Simulation summary

When the (100) surface of V7Co in I4/mmm (8.2 Å film) is calculated with GGA-PBEsol, the E_surf is 2.9 J/m².

When a (010)-oriented surface of Ag2 Hg1 Se3 Si1 Te1 in Cm, #8 (d_slab = 4.2 Å) is calculated with mBEEF (remark: doubtful: it includes the strain energy of another functional's geometry), the E_surf is 0.2 J/m².

When a (11-20)-oriented surface of Au3 Cu1 in R-3m, #166 (d_slab = 8.5 Å) is calculated with EAM (force field), the E_surf is 1.2 J/m².

We ran r²SCAN on a (001)-oriented surface of Au1 Ni1 Y1 in P2_1/c, #14 (d_slab = 6.8 Å) and found that its E_surf is 1.5 J/m².

When a (110)-oriented surface of S1 Sb4 Sc5 in I4/mmm, #139 (d_slab = 11.4 Å) is calculated with optB88-vdW (remark: doubtful: it includes the strain energy of another functional's geometry), the E_surf is 0.6 J/m².

We ran GGA-PBEsol on a (100)-oriented surface of B2 C1 Co2 Gd1 in I4/mmm, #139 (d_slab = 3.5 Å) and found that its E_surf is 2.5 J/m².

When a (101)-oriented surface of Co1 Ge2 Nb1 in P4/nmm, #129 (d_slab = 13.5 Å) is calculated with GGA-PBEsol, the E_surf is 1.9 J/m².

When a (110)-oriented surface of Ga1 Pt1 V1 in I4mm, #107 (d_slab = 9.8 Å) is calculated with r²SCAN+SOC, the E_surf is 1.8 J/m².